- I6 In1 Y1 (C2): r2SCAN+rVV10 valence-band density-of-states effective mass 1.7 m_0, effective valence band density of states (300 K) 5.7e+19 cm^-3, splitting of the top two valence bands 0.04 eV